First-principles data

| compound | space group | case | method | result |
|---|---|---|---|---|
| trigonal As1 Mg2 P1 Sr1 | P3m1 | constrained to the CaMg₂PAs lattice | DFT-HSE06 | computed lowest direct band-gap energy E_dir 2.926 eV |
| Cd3S2Te | I-4m2 | - | RS-DDH | computed lowest direct band-gap energy E_dir 1.316 eV |
| tetragonal La1 Nb2 O8 Sc1 | I-4 | - | evGW0@r2SCAN | computed lowest direct band-gap energy E_dir 5.772 eV |
| rhombohedral Sc2 Se2 Te1 | R3m | - | HISS | computed lowest direct band-gap energy E_dir 2.284 eV |
| Sc3GaO6 | P-3m1 | - | GW (G0W0 from HSE06) | computed lowest direct band-gap energy E_dir 4.655 eV |
| triclinic B1 Ba1 O3 | P1 | under an applied pressure of 4.5 GPa | DFT-HSE06 | computed lowest direct band-gap energy E_dir 5.724 eV |
| lithium niobate-type ZnGeO₃ | - | ε_[11-20] = +2%, uniaxial | DFT-r2SCAN | computed lowest direct band-gap energy E_dir 2.347 eV |
| orthorhombic Ca2 F1 P1 | Pmmn | (001) plane strained biaxially by +1% | r2SCANh | computed lowest direct band-gap energy E_dir 2.067 eV; E_strain 1.477 meV/atom; mean in-plane stress (negative in compression) 1.103 GPa |